DFT results

- cassiterite (tin dioxide), substitutional manganese on the tin site (Mn_Sn), M_tot = 3 μ_B at q = 0, M_tot = 4 μ_B at q = -1: r2SCAN meta-GGA (remark: one charge would lose its carrier to a band; this method missed its lab check) charge-state transition level (0/1-) referenced to the VBM 2.14 eV, charge-state transition level (0/1-) under the CBM -0.36 eV
- transition state of the gas-phase protolysis Ru(CH2CHCH2)2(cod) + CH3OH → Ru(CH2CHCH2)(CH3O)(cod) + CH3CHCH2, singlet path; cod: 1,5-cyclooctadiene: ωB97X-D3(BJ) r(H–C) for the bond being formed 1.31 angstrom, Mayer bond order of the forming H-C bond 0.63
- reaction RhCp(CO)2* → Rh(cyclo[CCHCHCHCH])(CO)2* + H* on Al/Rh-terminated RhAl(110): harmonic transition-state theory on rev-vdW-DF2 (remark: this method missed its lab check on barriers; an adsorbate's ring lies on the surface, and has nearly left its metal) log10 kb (s⁻¹ per site, unit coverages) at 300 °C 4.9
- interstitial O near the interface of amorphous HfO2 on amorphous InGa3Zn2O8, 0.0 Å into the amorphous HfO2 from interface 2, bonded to 2 O at charge +2, bonded to 2 Hf + 1 In + 1 Zn at charge -2, Fermi level at the VBM of amorphous InGa3Zn2O8, against O2 molecules: r2SCAN meta-GGA (remark: one site in one model; its depth differs with its charge; not checked against measurements) formation energy, charge state +1 0.41 eV